reaction Ru(Me-amd)2(CO)2* → Ru(Me-amd)2(CO)* + CO* on Ru(10-15) precovered with 5.9 O per nm², 1.69 nm² cell, Me-amd: N,N'-dimethylacetamidinate
functional: harmonic transition-state theory on RPBE//rev-vdW-DF2
remark: the layer rearranges into a higher form than its reference, and a lower one may exist; the search may have missed a lower arrangement of the layer; only an estimate, as no saddle converged; may be too fast, as any rise to the separated fragments isn't counted; the reactant is unbound in this method, so this means little
log10(k_f/s⁻¹) at 200 °C: 9.6
log10(k_f/s⁻¹) at 300 °C: 10.3
log10(k_f/s⁻¹) at 400 °C: 10.7

single H₂O (molecular or dissociated into 2 OH) in a-InGaO (In:Ga = 1:5), Fermi level at the conduction band minimum, against water vapour
functional: HISS
remark: a learned potential made the glass; not checked against measurements, and a related check on crystals missed; without dispersion
std. dev. of E_form over void-side sites for two hydroxyls at q = 0: 0.30 eV
site-to-site scatter (1σ) of the formation energy next to voids, q = 0, molecular: 0.23 eV

TiC (Fm-3m), interstitial F, most stable site, F takes a site of C and pushes that atom out, F next to 6 Ti and 1 C, host C displaced off the lattice sites, F taken from F2 gas
functional: PBEsol on rescaled r2SCAN geometries
remark: not checked against measurements
solution energy without ZPE correction: -0.81 eV
solution energy including r2SCAN zero-point energy: -0.78 eV

amorphous InGaZnO₄ with 6.9 OH/nm², band of the C-C stretch of CH3 bonded to C (mixed with the O-C stretch of CH bonded to two C and O; the lower in wavenumber of 2 such; one mode per cell) at the reacting site after the step O-AlMe(OiPr)* + H2O → O-Al(OH)(OiPr)* + CH4 (earlier: AlMe2(OiPr) monomer binds at O-H and loses Me as CH4), 1.2 nm² cell
functional: r2SCAN+rVV10
remark: one small patch, and a learned potential made the glass; the product may have lower forms
⟨d⟩ of the stretching bonds: 1.515 angstrom
Cartesian interatomic force constant along the bond: 18.9 eV/Å²
assigned motion's contribution to the vibrational band: 53 %

amorphous phase of In-Ga-Zn-O with 1:1:2 cation stoichiometry, O atom (neighbours Zn at 1.88 Å (which has 3 O), In at 2.12 Å (5 O), In at 2.19 Å (5 O); 2.44 Å from the defect) at an O vacancy (charge +2; the missing O was bonded to 1 In and 3 Zn; nearest metals In at 2.1 Å, Zn at 2.3 Å, Zn at 2.5 Å, Zn at 2.8 Å and Ga at 3.4 Å), 1 eV broadening, energy scale calibrated to ZnO's measured peak
functional: r2SCAN with a full core hole
remark: not checked against measurements; a learned potential made the glass
O K-edge XAS peak cross-section (1st of 3 peaks): 1.05 Mb
O K-edge XANES peak height (absolute cross section, 2nd of 3 peaks): 0.64 Mb
photoabsorption cross-section σ at the 3rd of 3 O K-edge peaks: 0.66 Mb

wurtzite AlN (#186), Ca–vacancy defect pair (Ca_Al–V_N), charge -1, spin 1/2, about C1 symmetry, nucleus: Ca with 4 N at 2.20 to 2.95 Å, part of the defect, 2.94 Å from the atom with the most spin
functional: HSE06
C_Q(⁴³Ca): 1.44 MHz
electric field gradient asymmetry parameter: 0.22
spin-up minus spin-down electron count in the atom's Voronoi cell: 0.138 electrons
spin-up minus spin-down s occupation in the atom's PAW sphere: 0.003 electrons
PAW-sphere p spin population of the atom: 0.005 electrons
integrated d spin density inside the atomic PAW sphere: 0.067 electrons

sapphire (Al₂O₃), Hf–Zr defect pair (Hf_Al–Zr_Al), charge -1, spin 1/2, about C1 symmetry, nucleus: O with 2 Al at 1.74 to 1.84 Å, 1 Hf at 2.07 Å and 1 Zr at 2.14 Å, 2.14 Å from the atom with the most spin
functional: PBEsol on HSE06 geometries
¹⁷O A_iso: 2.20 MHz
anisotropic ¹⁷O hyperfine coupling constant b (A∥ = a + 2b): -3.72 MHz
¹⁷O NQCC: -2.01 MHz
spin-up minus spin-down electron count in the atom's Voronoi cell: 0.049 electrons

Mo(C₆H₆)₂* dissociation into Mo(C₆H₆)* and C₆H₆* on O-precovered Mo(110) (11.4 O/nm²), 1.75 nm² cell
functional: harmonic transition-state theory on rev-vdW-DF2
remark: this method missed its lab check on clean surfaces' barriers; includes a transfer of charge that depends on the cell, and is probably overstated; the layer has a lower arrangement that the search missed; the path may rise further; only an estimate, as no saddle converged
log10(k_f/s⁻¹) at 200 °C: 5.2
log10(k_f/s⁻¹) at 300 °C: 6.5
log10(k_f/s⁻¹) at 400 °C: 7.3

monoclinic HfO₂, Ba–vacancy defect pair (Ba_Hf–V_O), charge -3, spin 1/2, on the O site with 3 Hf at a mean 2.08 Å, about C1 symmetry, nucleus: O with 3 Hf at 2.06 to 2.11 Å, 3.69 Å from the atom with the most spin
functional: PBEsol on HSE06 geometries
¹⁷O A_iso: -21.5 MHz
anisotropic ¹⁷O hyperfine coupling constant b (A∥ = a + 2b): -4.05 MHz
¹⁷O NQCC: 1.05 MHz
spin-up minus spin-down electron count in the atom's Voronoi cell: 0.067 electrons

BAs:Ge (F-43m, N_Ge = 5.7×10²⁰ cm⁻³, 1.56% of B sites), periodic array of neutral dopants, at the undoped r2SCAN lattice, no spin-orbit coupling
functional: TASK on r2SCAN geometries
remark: not checked against measurements
shift of the valence band maximum on doping, referenced to the host atomic cores: -0.019 eV
spectral weight retained by the valence band edge: 99 %
atom-projected weight of Ge at the valence band edge E_V: 0.9 %
energy shift of the bottom of the conduction band on doping, with the cores of the host atoms lined up: -0.072 eV
fraction of spectral weight preserved at the conduction band edge: 98 %
Ge contribution to the conduction band minimum: 3.2 %

gaseous Al(SiH3)Cl2, name: dichloro(silyl)aluminium
functional: G0W0@ωB97X-D3(BJ)//ωB97X-D3(BJ)
binding energy of occupied level 1 counted down from the HOMO, degenerate levels counted once: 10.7 eV

c-Si, S–Se defect pair (S_Si–Se_Si), charge +1, spin 1/2, about C3v symmetry, nucleus: Si with 4 Si at 2.35 to 2.37 Å, 5.9 Å from the atom with the most spin, mean of 6 alike
functional: DD-PBE0 on HSE06 geometries
remark: probably depends on the cell's size; sensitive to the k-mesh; the isotropic part lacks core polarization
isotropic ²⁹Si hyperfine parameter A_iso: -11.0 MHz
²⁹Si anisotropic HFCC A_aniso (A∥ = A_iso + 2A_aniso): -0.38 MHz

(2×1) Si₀.₅Ge₀.₅(100) with one hydrogen atom chemisorbed on each atom of the surface dimers, etch step (*Ge)(*Si)(*SiH)Ge(OH) + H2O(g) → (*Ge)(*Si)Ge(OH)2 + *SiH2 (H2O breaking the Ge-Si dimer bond), at the Ge that starts bonded to O at 1.81, Si at 2.40, Si at 2.48 and Ge at 2.45 Å, whose 2.48 Å bond breaks, 1.22 nm² cell
functional: r2SCAN+rVV10
remark: one random arrangement of the alloy
change Δp in the outward component of the cell's electric dipole moment from the starting surface to the activated complex: 0.26 e Å
Hirshfeld atomic charge q(Ge) of the reacting atom at the TS: 0.26 e
Hirshfeld atomic charge q(Si) of the reacting atom at the TS: -0.04 e
Hirshfeld atomic charge q(O) of the reacting atom at the TS: -0.18 e
Hirshfeld atomic charge q(H) of the reacting atom at the TS: 0.10 e
outward supercell dipole with surface-bound products minus that of the starting surface: 0.06 e Å

amorphous Ga-Zn oxide (Ga:Zn = 1:1), Ga atom (with a share of the trapped electrons; neighbours O at 1.87, 1.93 and 1.98 Å; nearest metal Ga at 2.47 Å; 1.66 Å from the defect) at an O vacancy holding one H (charge -1; as H on metal; the missing O was bonded to 2 Ga and 2 Zn; nearest metals Ga at 1.1 Å, Ga at 1.7 Å, Zn at 2.3 Å, Zn at 2.4 Å and Zn at 3.5 Å)
functional: LAK on r2SCAN geometries
remark: such values missed their lab check; a learned potential made the glass; metals trap two of the electrons
⁷¹Ga NMR quadrupolar coupling parameter C_Q: -22.5 MHz
quadrupolar asymmetry parameter η_Q: 0.49

cation-codoped polar orthorhombic Hf₀.₅Zr₀.₅O₂ containing La (6.25% of cation sites) and Ta (6.25% of cation sites), clamped to the polar phase's (001) plane at +2% biaxial strain, in its own lowest orientation, one quasi-random Hf14Zr14La2Ta2O64 cell
functional: r2SCAN+rVV10
remark: not checked against measurements
shortest axis of the pseudocubic unit cell: 5.019 angstrom
intermediate pseudo-cubic cell parameter: 5.180 angstrom
pseudocubic long-axis length: 5.378 angstrom

aqueous-phase scission of the Si–Si bond in SiH₃-SiH₃ (a molecular model of silicon) by NH₃, 3 further explicit waters, etchant at 1 mol/L, direct path with no adduct
functional: PBE0-D3(BJ)/SMD//B3LYP-D4
remark: this method missed its lab check; no saddle was found, so a constrained structure stands in for it
ΔG of TS2 vs. separated reactants (Si–O formation, 25 °C): 142.8 kJ mol⁻¹

gaseous Mo(PH2)Cl4
functional: ωB97M-V//ωB97X-D3(BJ)
2S+1 (ground state): 2

Si₂N₂O (#36), Al–B defect pair (Al_Si–B_Si), charge 0, spin 1, about C1 symmetry, nucleus: Al with 1 O at 1.70 Å and 3 N at 1.81 to 1.93 Å, part of the defect, 1.93 Å from the atom with the most spin
functional: r2SCAN on HSE06 geometries
remark: the isotropic part lacks core polarization
isotropic component of the aluminum-27 hyperfine interaction: -13.2 MHz
axial part b of the aluminum-27 hyperfine interaction (A∥ = A_iso + 2b): 0.26 MHz

monoclinic (P21/c) ZrO₂ with Y on 6.25% of cation sites and Cl on 3.12% of anion sites, stress-free, one quasi-random Zr30Y2O62Cl2 cell
functional: r2SCAN+rVV10
mean static dielectric constant at fixed strain: 20.2
smallest principal component of the clamped static dielectric tensor: 17.0
intermediate principal value of the clamped static dielectric tensor: 21.3
largest principal static dielectric constant at fixed strain: 22.4

the reaction Ni(acac)2* → Ni(CH3C(O)CC(CH3)O)(acac)* + H* on Al/Ni-terminated NiAl(110) precovered with 11.0 H per nm², 1.64 nm² cell, acac: acetylacetonate
functional: harmonic transition-state theory on RPBE//rev-vdW-DF2
remark: may be too fast, as any rise to the separated fragments isn't counted
log10 of the reactive sticking coefficient at 300 °C, neglecting site blocking by the layer: -33.8

rhombohedral Bi₂Te₃ (#166), La incorporated on the Bi sublattice (La_Bi), with the pure elements as reservoirs
functional: rev-vdW-DF2 with HSE06 band edges
remark: not checked against measurements
formation energy with the Fermi level at midgap: -2.89 eV
stable charge state q at midgap E_F: 0.00 e

proton dissociation step [Y(C₂H₃O₂)(H₂O)₆]^2+ <=> [Y(C₂H₃O₂)(OH)(H₂O)₅]^+ + H^+ in water, ligand, in any protonation state: acetate
functional: r2SCAN-D4/SMD//B3LYP-D4 with no outer waters and a literature proton hydration energy
remark: the same calculation in ωB97M-V/SMD missed its lab check; the method's mean absolute error on like measurements is 4.0 log units
dissociation constant (pKa, 25 °C): 8.3

non-crystalline GeS₂, reaction S-S + HBr → S-Br + H-S of one molecule with one S-S bond, at one 2.06 Å bond picked for a low product, with the attacked S bonded to 1 S and 1 Ge, and the leaving S to 1 S and 1 Ge at an angle of 114° to the bond, before the molecule comes
functional: r2SCAN+rVV10
remark: a learned potential made the glass
net Bader charge of the sulfur atom under attack: -0.30 e
atoms-in-molecules (AIM) net charge of the leaving sulfur: -0.30 e

amorphous phase of In-Ga-Zn-O with 3:2:1 cation stoichiometry, O atom (bonded to 3 In at 2.09 to 2.16 Å), defect-free, quenched sample 4
functional: HSE06 on r2SCAN geometries
remark: such values missed their lab check; a learned potential made the glass
¹⁷O NMR quadrupolar coupling parameter C_Q: 3.31 MHz

ZrO₂:(Y,H) in the polar Pca2₁ phase, 6.25% cation-site Y and 3.12% anion-site H, stress-free, one quasi-random Zr30Y2O62H2 cell, single domain, axis 1 the long one and 3 along the polarization as counted from fluorite
functional: r2SCAN+rVV10
remark: not checked against measurements
piezoelectric coefficient d33: -2.6 pm/V
piezoelectric coefficient d31: -1.9 pm/V
piezoelectric coefficient d32: -3.2 pm/V
piezoelectric coefficient d15: -2.4 pm/V
piezoelectric coefficient d24: 8.1 pm/V
effective d33,f of a film clamped by its substrate, along c: -4.26 pm/V

In-Zn-O in the amorphous phase (In:Zn at. ratio 1:2), Zn atom (bonded to 4 O; 2.93 Å from the defect) at interstitial H (charge -1; as H on metal; nearest metals Zn at 1.7 Å, In at 2.0 Å, Zn at 2.7 Å, In at 2.8 Å and Zn at 2.9 Å)
functional: LAK on r2SCAN geometries
remark: such values missed their lab check; a learned potential made the glass; usually not the lowest form at this charge; includes a lasting rearrangement of the glass
zinc-67 quadrupolar coupling C_Q: -21.0 MHz

a single Pt adatom at a B step (with a triangular microfacet) of Pd(111)
functional: RPBE
remark: the adatom is metastable, as it's lower once it enters or rearranges the surface; the slab's magnetism may be an artefact
adatom energy at the step bottom relative to the terrace: -0.795 eV

4H-SiC (P63mc), B on Si's site next to C on Si's site, 4H polytype, charge 0, spin 1/2, on the quasi-cubic site of Si and the quasi-cubic site of Si, about C1 symmetry, nucleus: C with 4 C at 1.57 to 1.67 Å, part of the defect, 1.57 Å from the atom with the most spin
functional: DD-PBE0 on HSE06 geometries
isotropic ¹³C hyperfine coupling constant: -21.3 MHz
b(¹³C) (where A∥ = a + 2b): 0.71 MHz
spin-up minus spin-down electron count in the atom's Voronoi cell: -0.006 electrons

the aqueous equilibrium [Ge(H2O)4]²⁺ + F⁻ ⇌ [GeF(H2O)2]⁺ + 2 H2O
functional: DLPNO-CCSD(T)/CBS//B3LYP-D4 plus ωB97M-V/SMD solvation with no outer waters
remark: the same calculation in ωB97M-V/SMD missed its lab check; the method's mean absolute error on like measurements is 9.5 log units
base-10 logarithm of the binding constant K at 25 °C: 30.5

reaction Al(C2H5)2(acac)* → Al(C2H5)(acac)* + C2H5* on Al/Cu-terminated θ-CuAl2(101), acac: acetylacetonate
functional: RPBE//rev-vdW-DF2
remark: the saddle has no imaginary mode on a rigid slab; the surface itself rearranges; the barrier may be too low, as DFT didn't follow the whole path; the barrier may be far too high, as the path may not begin at the reactant's lowest pose
transition-state energy relative to the gas-phase reactant: 1.81 eV

amorphous phase of In-Ga-Zn-O with 10:1:1 cation stoichiometry, O atom (bonded to 4 In; 3.81 Å from the defect) at interstitial H (charge -1; as H on metal; nearest metals In at 1.8 Å, In at 2.8 Å, Zn at 2.9 Å, Ga at 3.2 Å and In at 3.2 Å)
functional: r²SCAN
remark: not checked against measurements; a learned potential made the glass; usually not the lowest form at this charge; includes a lasting rearrangement of the glass; without the cell's charged background, about 0.2 eV higher per unit of positive charge; with the core hole its sign may differ
initial-state ΔBE(O 1s) vs. the O mean in the defect-free film: 0.20 eV
ΔE_B(O 1s, initial state) with respect to the same site in the defect-free cell: 0.25 eV

cubic CaF₂, Mg–vacancy defect pair (Mg_Ca–V_Ca), in the lowest form on its migration path
functional: r²SCAN
remark: an unsure charge correction; not checked against measurements
defect relaxation volume in charge state -2 at E_F = E_VBM: 8.8 Å³
trace of the relaxation volume tensor for q = -2, E_F at the CBM: -12.8 Å³